Task: estimate the PBEsol result for mercury on the lithium site in LiYW2O8 (P2/c, No. 13) (1 in 4).
Answer: net spin moment of the cell 1 μB and largest spin moment on one atom 0.179 μB

Task: estimate the TM result for a neutral interstitial boron atom in Y3Au2Al (P4/mmm, No. 123) (24-atom cell, from the pure elements) (remark: doubtful: it includes the strain energy of another functional's geometry).
Answer: formation energy 0.73 eV

Task: estimate the AM05 result for a sheet of ZrTiSe2Te2.
Answer: work function 5.07 eV

Q: What does r2SCAN+D3(BJ)-ATM give for a two-dimensional (2D) nanosheet of SbSeCl (C2/m, No. 12) (4 layers) (remark: doubtful)?
A: The mean electron effective mass is 0.30 m_e.

Q: What does HSE06 give for Mn substituting for Ti (11-fold site) in Ti6GeSi2 (P31m) (1 in 18)?
A: The spin polarisation near the Fermi level is 3.60 %, the net spin moment of the cell is 2.413 μB and the largest spin moment on one atom is 4.177 μB.

Task: estimate the PBEsol result for a Zr3GeO(100) slab (Cmcm, No. 63) (5.3 Å film).
Answer: surface energy 1.96 J/m2

Task: estimate the PBEsol result for lead on the aluminum site in ordered TiCo2Ga0.5Al0.5 (P4/mmm, No. 123) (1 in 4).
Answer: density of states within about 0.4 eV of the Fermi level 0.565 states/eV per atom, spin polarisation near the Fermi level 35.76 %, net spin moment of the cell 8.909 μB and largest spin moment on one atom 0.747 μB

Task: estimate the HSE06 result for a neutral interstitial boron atom in TaNiP (Pnma, No. 62) (24-atom cell).
Answer: density of states within about 0.4 eV of the Fermi level 0.250 states/eV per atom

Q: What does rMS-RPBEl give for Cr2GaC MAX phase (P63/mmc, No. 194)?
A: The density of states within about 0.4 eV of the Fermi level is 0.780 states/eV per atom.

Task: estimate the r²SCAN result for Fe11Si5 (Pm-3m, No. 221).
Answer: density of states within about 0.4 eV of the Fermi level 0.706 states/eV per atom, spin polarisation near the Fermi level -7.41 % and largest spin moment on one atom 2.773 μB

Task: estimate the r²SCAN result for a neutral vanadium-on-tantalum antisite defect (next to 1 Hf, 3 Ta and 12 V) in HfTa3V8 (P3m1, No. 156) (36-atom cell).
Answer: density of states within about 0.4 eV of the Fermi level 1.231 states/eV per atom

Task: estimate the HSE03 result for gold on the palladium site (site 2 of 2) in NaPd3Ge2 (Imma, No. 74) (1 in 18).
Answer: density of states within about 0.4 eV of the Fermi level 0.189 states/eV per atom

Q: What does HISS give for a Hf2FeIn(110) slab (P4/mmm, No. 123) (6.4 Å film) (remark: doubtful: it includes the strain energy of another functional's geometry)?
A: The surface energy is 1.86 J/m2.

Q: What does r2SCAN+rVV10 give for a CoNi2Cu(11-20) slab (R-3m, No. 166) (7.4 Å film)?
A: The surface energy is 2.68 J/m2.

Task: estimate the LDA result for a neutral S-on-Se antisite (site 3 of 4) in In5Ga3Se4S4 (P1) (32-atom cell, from the pure elements) (remark: doubtful: it includes the strain energy of another functional's geometry).
Answer: formation energy -0.28 eV

Q: What does BEEF-vdW give for selenium on the tellurium site (5-fold site) in La4Te7 (Cmm2, No. 35) (1 in 21)?
A: The density of states within about 0.4 eV of the Fermi level is 0.190 states/eV per atom.